Formula; Space group; System; Method; Remark; Result
SnGeTe2S2; C2; -; HSEsol; -; calculated band gap 1.1 eV
AgCu2Cl4; P-42m; Hg dopant on a Cu site, 1 in 8; HSE06; doubtful; net spin moment of the cell 3 μB
PtNi3Si4(010); P21/m; 6.8 Å film; PET-OMat-S (machine-learned potential); -; surface energy 1.5 J/m²
Sc6Te5BrS6; P-1; far pair; HSE06; doubtful: it includes the strain energy of another functional's geometry; interaction energy of the pair (negative for attraction) -0.303 eV
Ti2NbFe; Cmmm; -; HSE06; -; volume 15 Å³ per atom
L12 Pt3Al(311); -; 3.5 Å film; r2SCAN; doubtful; density of states within about 0.2 eV of the Fermi level 0.898 states/eV per atom
SnGe6Si; Amm2; neutral Ge-on-Si antisite, 32-atom cell; LDA; -; calculated gap between filled and empty levels 0.000 eV
Ta2CN; Cmc21; neutral antisite C on the N sublattice, 32-atom cell, from the pure elements; r2SCAN; -; formation energy 2.2 eV
TiAlO3; Pnma; -; SevenNet-0 (machine-learned potential); -; volume 9 Å³ per atom
Sc2Pt4AlSi(010); Amm2; 3.5 Å film; r2SCAN; -; work function 3.5 eV
CdSnO3(010); P21/m; 9.8 Å film; HSEsol; -; electron affinity 4.6 eV
Pb4O2SBr2; C2/m; 2D slab, 1 layer; r2SCAN+rVV10; -; electron effective mass 0.35 electron masses
CdCN2; R-3m; Al dopant on a C site, 1 in 16; LDA; doubtful: it includes the strain energy of another functional's geometry; substitution energy 1.7 eV
Ni2CuGe4; R-3m; -; SevenNet-0 (machine-learned potential); -; "shear modulus (Hill average) 14.16 GPa; Young's modulus (Hill average) 40.59 GPa; elastic constant C11 120.7 GPa; elastic constant C12 99.70 GPa; elastic constant C13 79.78 GPa; elastic constant C33 156.7 GPa"
Pd2Te(001); I4/mmm; 12.3 Å film; rev-vdW-DF2; -; density of states within about 0.2 eV of the Fermi level 0.544 states/eV per atom
ordered Cd0.25Zn0.75Te(11-20); R3m; 6.5 Å film; PBEsol+D3; -; calculated band gap 1.9 eV